Calculations on CoNi$_{3}$Si$_{8}$ (#123) (+1.12% shear, axes [110] and [001]) with LDA yield a mean nearest-neighbour (NN) spacing of 2.289 Å, a shortest Si–neighbor distance in the first coordination shell of 2.286 Å and a maximum first-shell Si–neighbour separation r$_{max}$ of 2.687 Å.
With PBE, we obtain for HfMo (#65) (remark: without LO-TO splitting) a maximum zone-center phonon frequency (no LO-TO splitting) of 171 1/cm.
Calculations on Zn$_{2}$SSe (#24) with MACE-MPA-0+D3(BJ) (machine-learned potential) yield a ΔH$_{f}$ of -0.77 eV per atom.
Calculations on TiSnO$_{4}$ (#65) with PBE (remark: doubtful) yield a lowest q = 0 optical phonon frequency ν$_{opt}$ (minus sign if imaginary) of -127.1 1/cm.